Computed values

## hafnium titanium antimonide (Hf3Ti2Sb3) [P63/mcm], substitutional Nb on the Ti site (Nb(Ti)), x_Nb = 12.5%
rMS-RPBEl results
density of states N(E) averaged over approximately EF ± 0.4 eV: 0.796 states/eV per atom

## VTa5CN5 [P3m1], substitutional W on the vanadium site (W(V)), on 1 of 4 sublattice sites
r²SCAN+rVV10+SOC results
density of states N(E) averaged over approximately EF ± 0.4 eV: 0.219 states/eV per atom

## K4H3F [Pm-3m], neutral H vacancy, 32-atom cell
r²SCAN results
mean outward relaxation of the nearest neighbours around the defect: 0.071 angstrom
maximum host-atom displacement: 0.080 angstrom

## ScAgTiS4 [Imma]
PET-OMAD-S (machine-learned potential) results
enthalpy of formation: -1.31 eV atom⁻¹

## PtPd4Cu4 [I4/mmm], (100) surface, 8.0 Å film
LDA results
density of states N(E) averaged over approximately EF ± 0.2 eV: 1.133 states/eV per atom

## In2Ga2Al3N7 [R3m]
HSE results
theoretical largest gap near EF: 2.002 eV
theoretical gap between the highest occupied and lowest unoccupied levels: 2.002 eV

## intermetallic FeAl [Imma], (001) facet, 4.1 Å thin film
GGA-PBEsol results
density of states N(E) averaged over approximately EF ± 0.2 eV: 1.106 states/eV per atom
spin polarization around the Fermi energy: -46.32 %
largest local spin magnetic moment μ_spin: 2.022 μ_B

## Co2Al2Si [P-3m1], Cd substituting for Al, 1 in 12
r²SCAN results
length of lattice vector a: 3.871 angstrom
lattice parameter c: 4.959 angstrom
average nearest-neighbor distance at the 11-coordinate dopant site: 2.702 angstrom
change in cell volume per atom: 1.617 %

## intermetallic Ti2In [Cmcm], substitutional Ga on the In site (Ga(In)), on 1 of 12 sublattice sites
r²SCAN results
substitution energy: -0.41 eV

## Sn2PbSe2Te [P3m1]
GGA-PBEsol results
harmonic mean of the directional hole effective masses: 0.348 m_0

## PtCoO2 [R-3m], Nb substituting for Co, 1 in 7
r²SCAN results
remark: doubtful: two programs disagree under PBEsol
substitution energy: -1.40 eV

## CrRu2 [Pnma]
GGA-PBEsol results
theoretical band gap: 0.00 eV

## intermetallic CaV2Ga4 [I4/mmm], (101) facet, 12.1 Å thin film
rMS-RPBEl results
workfunction: 4.49 eV

## intermetallic Fe3Pt6MnNi2 [C2/m]
r²SCAN+rVV10 results
remark: not the ground state
magnetic moment per atom: 1.55 μB/atom

## VTi2Si2Ge [Cmmm]
r²SCAN+D3(BJ)-ATM+SOC results
density of states N(E) averaged over approximately EF ± 0.4 eV: 0.602 states/eV per atom

## CsI2Br [Pnma], (001) facet, 14.5 Å thin film
HSEsol results
theoretical direct gap Eg,dir: 2.924 eV

## copper zinc fluoride (CuZnF5) [C2/c], neutral F vacancy (V(F)) (site 1 of 3), 28-atom simulation cell, with respect to the elemental phases
SevenNet-l3i5+D3(BJ) (machine-learned potential) results
remark: not the ground state
defect formation energy: 1.29 eV

## PtPd3Ni4 [I4/mmm], (100) surface, 3.8 Å film
r²SCAN+rVV10 results
magnetic moment per atom: 0.68 μB/atom

## In2BiSe4 [Imma], Pb substituting for In (6-fold site), 1 in 8
HSE results
density of states N(E) averaged over approximately EF ± 0.4 eV: 0.159 states/eV per atom

## intermetallic Fe2Ir9Ni [P4/mmm], neutral Ni vacancy (V(Ni)), 48-atom supercell
r²SCAN results
density of states N(E) averaged over approximately EF ± 0.4 eV: 1.033 states/eV per atom
spin polarization around the Fermi energy: 13.95 %
net spin magnetisation per cell: 31.26 μ_B
largest local spin magnetic moment μ_spin: 3.225 μ_B

## face-centered cubic Ir, (311) facet, 6.9 Å thin film
MEAM (force field) results
surface energy γ: 3.10 J/m^2

## strontium aluminum niobium oxide (Sr2AlNbO6) [I4/m], neutral Sr vacancy (V(Sr)), 40-atom simulation cell, with respect to the elemental phases
GGA-PBEsol results
defect formation energy: 8.64 eV

## InB4Sb5 [Imm2], (100) surface, 7.5 Å film
HSE12 results
theoretical band gap: 1.15 eV

## intermetallic TiIr2 [Cmmm], (100) facet, 7.7 Å thin film
TM results
density of states N(E) averaged over approximately EF ± 0.2 eV: 0.875 states/eV per atom